We ran HSE06-D3(BJ)//r²SCAN+rVV10 with a ωB97M-V cluster correction on the etch step (*O)2Si(OH)2 + H2O(g) + NH3(g) → (*O)Si(OH)3 + *OH + NH3(g) (H2O breaking the Si-O back bond, with NH3 as the proton's relay) on α-quartz SiO2(0001) with 9.7 geminal silanols per nm² (1.44 nm² cell) (remark: not checked against measurements) and found that its co-adsorption energy of the two reactant molecules (negative if bound) is -1.06 eV, its overall reaction energy (isolated reactants to isolated products) is 0.61 eV and its energy of reaction from infinitely separated reactants to surface-bound products prior to desorption is 0.22 eV.